Simulation summary

crystal & symmetry & system & functional & remark & result \\
\hline
tetragonal Ta$_2$WMo$_3$N$_4$ (tantalum tungsten molybdenum nitride) & P4mm & - & r²SCAN+SOC & doubtful: it includes the strain energy of another functional's geometry & formation energy per atom -0.7 eV per atom \\
cadmium chloride & - & neutral cadmium vacancy defect in a sheet, 36-atom cell & GGA-PBEsol & - & M$_{tot}$ per cell 2 Bohr magnetons; highest spin magnetic moment among all atomic sites 0.080 Bohr magnetons \\